Computed values

Experimentally, Cu (Fm-3m) has a mean surface energy of 1.73 J/m². Calculations on the (001) surface of Cu [Fm-3m] (10.7 Å film) with r2SCAN meta-GGA yield a γ_surf of 1.7 J/m^2.
With MACE-MPA-0 (machine-learned potential), we obtain for a (100)-oriented Ga1 Mn1 Ni2 surface [I4/mmm, tetragonal] (d_slab = 3.8 Å) a γ_surf of 1.7 J/m^2.
With PBE+D3(BJ), we obtain for a (110)-oriented B2 CsH surface (d_slab = 16.3 Å) (remark: doubtful: it includes the strain energy of another functional's geometry) a γ_surf of 0.2 J/m^2.
Calculations on a (11-20)-oriented Mg1 Te3 Zn2 surface [P3m1, trigonal] (d_slab = 4.4 Å) with DFT (PBE) (remark: doubtful: it includes the strain energy of another functional's geometry) yield a γ_surf of 0.3 J/m^2.
Measurements on Au (Fm-3m) find a mean surface energy of 1.37 J/m². Calculations on a (111)-oriented Au surface [Im-3m, cubic] (d_slab = 3.7 Å) with DFT-LDA (remark: doubtful: it includes the strain energy of another functional's geometry) yield a γ_surf of 1.5 J/m^2.
Calculations on the (10-11) surface of Nb2WMo2 [R-3m] (11.3 Å film) with DFT-LDA (remark: doubtful: it includes the strain energy of another functional's geometry) yield a γ_surf of 3.6 J/m^2.
Calculations on the (11-20) surface of MgBC [P-6m2] (10.0 Å film) with PBEsol+D3(BJ) (remark: doubtful: it includes the strain energy of another functional's geometry) yield a γ_surf of 2.3 J/m^2.
Calculations on a (010)-oriented Ag2 Cu1 Sn1 surface [P21/m, monoclinic] (d_slab = 9.1 Å) with DFT (PBE) (remark: doubtful: it includes the strain energy of another functional's geometry) yield a γ_surf of 0.6 J/m^2.